## AgRuO4 (I41/a)
DFT (r2SCAN) results
remark: doubtful
mean distance from Ru to its 4 nearest neighbours: 1.748 Å

## Cd2HgZn2S5 (Cm)
DFT (r2SCAN) results
volume: 23 Å³ per atom